Simulation summary

Q: What does DFT-r2SCAN give for hexagonal Ni2In (under 4 GPa pressure) (remark: doubtful)?
A: The DOS near EF (about ±0.2 eV) is 0.598 states/eV per atom.

Task: estimate the LAK result for ZrPtAs2Cl2 (P2/m, monoclinic) (under 6 GPa pressure).
Answer: DOS near EF (about ±0.2 eV) 0.293 states/eV per atom

Task: estimate the PW91 result for face-centered cubic iridium.
Answer: DOS near EF (about ±0.2 eV) 0.905 states/eV per atom and average Fermi velocity 7.971 10⁵ m/s

Q: What does DFT-r2SCAN give for tantalum monoarsenide (TaAs) (P63/mmc, hexagonal)?
A: The DOS near EF (about ±0.2 eV) is 0.326 states/eV per atom, the average Fermi velocity is 3.767 10⁵ m/s and the total-energy difference E − E_I41md is 104.8 meV/atom.

Q: What does DFT-PBE give for bismuth nickel oxide (BiNiO3) (P4mm, tetragonal)?
A: The DOS near EF (about ±0.2 eV) is 0.337 states/eV per atom.

Task: estimate the DFT (LDA) result for TiVGe2Si2 (F222) (+0.8% uniaxial strain along [100]).
Answer: DOS near EF (about ±0.2 eV) 0.373 states/eV per atom

Task: estimate the DFT-PBE result for cubic calcium ruthenium trioxide (Pm-3m, cubic) (in the SrRuO3 lattice).
Answer: DOS near EF (about ±0.2 eV) 0.405 states/eV per atom and spin polarization near the Fermi level -11.50 %

Task: estimate the DFT-r2SCAN result for GeSi2C2Sn (Imm2).
Answer: DOS near EF (about ±0.2 eV) 0.230 states/eV per atom

Q: What does DFT-PBEsol give for TiNbN2 (titanium niobium nitride) (P-6m2, hexagonal) (in the TiMoN2 lattice)?
A: The DOS near EF (about ±0.2 eV) is 0.572 states/eV per atom and the average Fermi velocity is 2.601 10⁵ m/s.

Task: estimate the DFT-PBEsol result for MnFeO3 (manganese iron oxide) (R3c, rhombohedral) (remark: doubtful).
Answer: DOS near EF (about ±0.2 eV) 0.517 states/eV per atom and spin polarization near the Fermi level -55.61 %

Q: What does DFT-PBE give for TiNbAl4 (F222)?
A: The DOS near EF (about ±0.2 eV) is 1.039 states/eV per atom, the spin polarization near the Fermi level is 11.32 % and the largest local magnetic moment (spin contribution) is 0.268 Bohr magnetons.

Q: What does DFT-PBEsol give for ordered Ta0.5Nb0.5P (P3m1, trigonal) (remark: doubtful)?
A: The DOS near EF (about ±0.2 eV) is 0.416 states/eV per atom.

Task: estimate the DFT-r2SCAN result for chromium(III) nitride (CrN) (P63/mmc, hexagonal) (in the MoN lattice) (remark: doubtful).
Answer: DOS near EF (about ±0.2 eV) 0.910 states/eV per atom

Q: What does DFT-PBEsol give for intermetallic PdCdIn8 (C222, orthorhombic)?
A: The DOS near EF (about ±0.2 eV) is 0.443 states/eV per atom.

Task: estimate the DFT-PBE result for ordered LiIn0.5Al0.5 (Fm-3m, cubic).
Answer: DOS near EF (about ±0.2 eV) 0.303 states/eV per atom, average Fermi velocity 11.38 10⁵ m/s, Hill shear modulus 20.27 GPa, VRH Young's modulus 51.63 GPa, elastic stiffness coefficient c11 44.11 GPa and elastic stiffness coefficient c12 34.90 GPa

Task: estimate the DFT-PBE result for Sr2CeWS6 (strontium cerium tungsten sulfide) (P4/mmm, tetragonal) (under 4 GPa pressure) (remark: doubtful).
Answer: DOS near EF (about ±0.2 eV) 0.425 states/eV per atom and largest local magnetic moment (spin contribution) 0.000 Bohr magnetons

Q: What does rev-vdW-DF2 give for Sn2Si3C4Ge (P3m1, trigonal) ((0001) biaxial strain, ε = -0.75%)?
A: The DOS near EF (about ±0.2 eV) is 0.154 states/eV per atom, the energy relative to the unstrained structure is 1.907 meV/atom and the average in-plane stress (σxx + σyy)/2 (tensile > 0) is -2.717 GPa.

Q: What does DFT-PBE give for Pb3GeSn2 (Imm2, orthorhombic)?
A: The DOS near EF (about ±0.2 eV) is 0.192 states/eV per atom.

Q: What does DFT (LDA) give for Nb2Ti3N5 (niobium titanium nitride) (I4/mmm, tetragonal) (uniaxial strain ∥ [100]: +3%, transverse dimensions constant)?
A: The DOS near EF (about ±0.2 eV) is 0.451 states/eV per atom, the energy relative to the unstrained structure is 14.90 meV/atom and the axial stress under uniaxial loading (tensile positive) is 15.57 GPa.

Task: estimate the DFT (LDA) result for CSi7 (Pm, monoclinic).
Answer: DOS near EF (about ±0.2 eV) 0.078 states/eV per atom

Q: What does DFT (LDA) give for HfNb4N5 (I4/mmm) (+1.5% uniaxial strain along [001])?
A: The DOS near EF (about ±0.2 eV) is 0.366 states/eV per atom.

Task: estimate the DFT-PBE result for intermetallic Hf2Zr (P-3m1, trigonal) (under 1 GPa pressure).
Answer: DOS near EF (about ±0.2 eV) 0.849 states/eV per atom

Q: What does MS2 give for intermetallic RhCo (P-6m2, hexagonal) ((0001) biaxial strain, ε = +1%)?
A: The DOS near EF (about ±0.2 eV) is 0.884 states/eV per atom, the average Fermi velocity is 4.121 10⁵ m/s, the spin polarization near the Fermi level is -35.28 % and the largest local magnetic moment (spin contribution) is 2.080 Bohr magnetons.

Task: estimate the DFT (LDA) result for KCo2SbAs (I4mm, tetragonal).
Answer: DOS near EF (about ±0.2 eV) 0.443 states/eV per atom